Q: What does PBE give for a sheet of CrCl3?
A: The calculated bandgap energy is 1.8 eV.

Task: estimate the PBEsol result for the (110) surface of Fe2PtNi3 (space group P4/mmm) (7.3 Å film).
Answer: E_surf 2.4 J/m2

Task: estimate the PBEsol result for Ru3Ti2Al (space group P-3m1).
Answer: DOS within ~0.4 eV of E_F 0.458 states/eV per atom, direction-averaged ω_p 4.089 eV, ω_p (basal plane) 3.906 eV, ω_p ∥ c 4.433 eV, bulk resistivity × MFP, directional mean 13.94 10⁻¹⁶ Ω m² and resistivity–mean free path product in the basal plane 15.66 10⁻¹⁶ Ω m²

Q: What does MACE-MPA-0 (machine-learned potential) give for the ordered Ge0.5Si0.5O2 (010) surface (space group Cmmm) (6.2 Å film)?
A: The E_surf is 0.8 J/m2.

Task: estimate the HSE06@PBE result for the Cs2GeCl6 (111) surface (space group Fm-3m) (5.7 Å film).
Answer: calculated direct gap E_g,dir 3.803 eV

Task: estimate the LDA result for ordered SrSe0.25S0.75 (space group Pm-3m).
Answer: longitudinal acoustic velocity (polycrystalline average) 5.019 km/s, polycrystalline transverse sound velocity 2.940 km/s and Debye temperature (elastic) 324.9 K

Task: estimate the PBE result for the (010) surface of Ce2Al2GeSi (space group Imm2) (4.2 Å film).
Answer: net spin moment 0.4 μB/atom

Q: What does rev-vdW-DF2 give for the half-Heusler MgCuSn (110) surface (6.5 Å film)?
A: The work function Φ is 4.3 eV.